compound & space group & case & theory & remark & result \\
\hline
rhombohedral PbMgSSe & R3m & at 6 GPa & r2SCAN+rVV10 & - & calculated minimum vertical band gap 2.786 eV \\
cubic TcO2 & Fm-3m & - & PBEsol & - & average DOS within approximately ±0.2 eV of the Fermi level 1.264 states/eV per atom; mean Fermi velocity ⟨v_F⟩ 1.802 10⁵ m/s; energy relative to the P21/c phase 334.0 meV per atom \\
tetragonal Fe3Co2Pt7 & P-4m2 & - & EAM (force field) & without LO-TO splitting & highest optical phonon frequency at Γ 227 cm⁻¹ \\
rhombohedral ordered SnS1.75Se0.25 & R3m & - & PBE & - & mean atomic volume 24.9 Å^3/atom \\
wurtzite GaN & - & +1% uniaxial strain along [1-100] & Stillinger-Weber (force field) & - & strain energy per atom 1.008 meV per atom; uniaxial normal stress (compression negative) 2.817 GPa \\
trigonal WSSe & P-3m1 & +1.5% uniaxial strain along [11-20], other dimensions held & GFN1-xTB (tight binding) & - & strain energy per atom 2.335 meV per atom; uniaxial normal stress (compression negative) 2.720 GPa \\
cubic ordered Ba0.5Sr0.5TiO3 & Fm-3m & +1.5% biaxial strain in the (001) plane & r²SCAN & - & conduction-band effective mass 0.64 m₀ \\
tetragonal MoSiC2 & P-4m2 & +1% biaxial strain in the (001) plane & r²SCAN & - & average DOS within approximately ±0.2 eV of the Fermi level 0.677 states/eV per atom; mean Fermi velocity ⟨v_F⟩ 3.847 10⁵ m/s; strain energy per atom 2.124 meV per atom; ⟨σ_∥⟩ (tension positive) 2.909 GPa \\
tetragonal Zr2Nb3C2N3 & I4mm & -1.5% biaxial strain in the (100) plane & PBE & - & mean atomic volume 11.4 Å^3/atom \\
monoclinic MgCr2F10 & C2 & - & r²SCAN & - & largest atomic spin magnetic moment 1.960 μB \\
monoclinic HfSi2O6 & C2 & +0.8% biaxial strain in the (001) plane & PET-OMAD-S (machine-learned potential) & - & mean atomic volume 15.7 Å^3/atom \\
trigonal InScNAs & P3m1 & - & LDA & - & heat of formation -0.82 eV/atom \\